Computed values

r²SCAN run on Tc2O5 in C2/c finished: states at the Fermi level per eV per atom of its element (Tc 4d) = 1.08, states at the Fermi level per eV per atom of its element (O 2p) = 0.25